DFT results

When δ-NbN(100)/monoclinic SrGeO₃(10-1) is calculated with r2SCAN+rVV10 with HSE06 band edges (remark: this method failed a lab check: a barrier's change between two metals on one substrate), the Schottky barrier Φn is 0.496 eV and the Schottky barrier Φp is 4.77 eV.
We ran r2SCAN+rVV10 on Cmcm Hf3AlN(021) on R-3c InBO3(10-11) (remark: this method failed a lab check: work of separation) and found that its work of separation is 3.11 J/m^2.
We ran r2SCAN+rVV10 with HSE06 band edges on cubic SrF₂(111) covered by trigonal MgI₂(0001) and found that its valence band offset (film relative to the substrate) is 2.67 eV and its conduction band offset (film relative to the substrate) is -2.26 eV.
We ran r2SCAN+rVV10 on a monoclinic NbTe₂(20-1)/fcc Au(111) stack, fit 2 and found that its work of separation is 0.921 J/m^2, its minimum distance across the interface d_min is 2.77 angstrom and its work function of the film minus that of the substrate is -0.277 eV.
We ran r2SCAN+rVV10 with HSE06 band edges on bcc W(100)/anti-bixbyite Mg₃P₂(110) (remark: this method failed a lab check: a barrier's change between two metals on one substrate) and found that its Schottky barrier Φn is 0.722 eV and its Schottky barrier Φp is 1.51 eV.
When a rock-salt KF(100)/rhombohedral RbSmSe₂(0001) stack, fit 2 is calculated with r2SCAN+rVV10, the work of separation is 0.199 J/m^2, the minimum distance across the interface d_min is 2.69 angstrom and the potential step due to the interface dipole is 0.752 eV.
We ran r2SCAN+rVV10 on a cubic YB₁₂(100)/orthorhombic La₂TiO₅(100) stack, fit 3 (remark: this method failed a lab check: work of separation) and found that its work of separation is 1.80 J/m^2.
When La₈Bi₅Te (I-4) is calculated with r²SCAN, the mass density is 7.89 g cm⁻³, the energy above the lowest-energy combination of other phases is 53 meV per atom, the cohesive energy per atom is 4.40 eV/atom and the density of states at the Fermi energy is 0.96 per eV per atom.
We ran r2SCAN+rVV10 on a monoclinic La₂Si₂O₇(011)/fluorite CaF₂(110) stack and found that its work of separation is 1.43 J/m^2, its minimum distance across the interface d_min is 2.32 angstrom and its potential step due to the interface dipole is -1.10 eV.
When Ta₂VO₆ (P4₂/mnm) is calculated with r²SCAN, the magnetic moment is 0.00 μ_B/atom.
We ran r2SCAN+rVV10 on a trigonal CaCd₂Sb₂(10-11)/TiO₂(100) [P4₂/mnm] stack and found that its work of separation is 0.681 J/m^2, its minimum distance across the interface d_min is 2.28 angstrom and its potential step due to the interface dipole is -1.26 eV.
When a bilayer with GeBi₂Te₄ on top of SnSe₂ is calculated with r2SCAN+rVV10 with HSE06 band edges (remark: this method failed a lab check: barrier for holes), the valence band offset (bottom layer relative to the top layer) is -1.00 eV.
When the GaAs₀.₉₃₇₅Sb₀.₀₆₂₅/Ge₀.₈₇₅Sn₀.₁₂₅ interface, (110) orientation, at the in-plane lattice constant of Ge is calculated with HSE06+SOC (remark: this method failed a lab check: barrier for electrons), the conduction band offset (second layer relative to the first layer) is -0.150 eV.
When Ge/Si0.0625Ge0.8125Sn0.125 on Si0.1875Ge0.8125(110) is calculated with HSE06+SOC, the conduction band offset (second layer relative to the first layer) is -0.169 eV and the calculated band gap of the first layer is 0.662 eV.
When NiGe in contact with GaP(100) is calculated with r²SCAN, the areal energy density of the interface is 1.10 J/m^2.
When MgCd₂ZnTe₄ (I-4) is calculated with r²SCAN, the mass density is 5.17 g cm⁻³, the energy above the lowest-energy combination of other phases is 8 meV per atom and the cohesive energy per atom is 2.48 eV/atom.